DFT results

## Cu₂NiAs₂O₇ in C2/c
DFT (r2SCAN) results
net moment: 0.0 μB per atom

## SnGe₃HfSiAs₈ in Pm
DFT-PBE results
density of states within about 0.4 eV of the Fermi level: 0.334 states/eV per atom

## Pb₃HfSn₂O₉ in Cmmm
DFT-PBEsol results
volume: 14 Å³ per atom

## pyrochlore Hg₂Nb₂O₇, (001) in-plane biaxial strain of +1%
MACE-MPA-0 (machine-learned potential) results
volume: 14 Å³ per atom

## TaTiSi₂ in Cmmm, (001) in-plane biaxial strain of -1%
DFT-PBE results
volume: 15 Å³ per atom

## ZrSnO4, sheet
DFT (LDA) results
hole mass (harmonic mean over directions): 1.708 m_e

## AlNbO₄ in Pbcn
SevenNet-0 (machine-learned potential) results
volume: 10 Å³ per atom

## NaH in Fm-3m, +1.2% uniaxial strain along [001]
PBE+D3(BJ) results
lowest optical phonon at the zone centre (negative if imaginary): 517.4 cm⁻¹
mean electronic relative permittivity: 3.140
long-wavelength refractive index (mean over directions): 1.772
birefringence (extraordinary less ordinary index): 0.008
measured: unstrained NaH (B1, Fm-3m): refractive index = 1.47 (at 589 nm)